Compound; Case; Functional; Remark; Result
(100) silicon with a 2×1 dimer reconstruction and every dimer atom singly H-terminated; etch step (*Si)2(*SiH)Si• + HF(g) → (*Si)2(*SiH)SiF + H(g) (the dangling bond taking F from HF), 1.18 nm² cell; RPBE//r²SCAN+rVV10; not checked against measurements; reaction energy ΔE_r (free reactants → free products) 0.36 eV
the reaction Al(CH3)3* → Al(CH3)2* + CH3* on Al/Ni-terminated NiAl(110) precovered with 3.0 Me-amd per nm²; 1.64 nm² cell, Me-amd: N,N'-dimethylacetamidinate; rev-vdW-DF2; this method puts whole depositions too far uphill; reaction energy E_rxn, non-interacting separate adsorbates -0.07 eV